Calculated properties

With rev-vdW-DF2, we obtain for RuF5* on C2H5-precovered Ru(0001), 4.9 C2H5 nm⁻² (slab cell with a surface area of 1.02 nm²) (remark: the layer rearranges into a higher form than its reference, and a lower one may exist; the layer has a lower arrangement that the search missed; the search may have missed a lower arrangement of the layer) a shortest bond from adsorbate Ru to surface Ru of 2.54 Å, a shortest bond from adsorbate F to surface Ru of 2.11 Å and a longest Ru-F bond length within the adsorbate of 2.08 Å.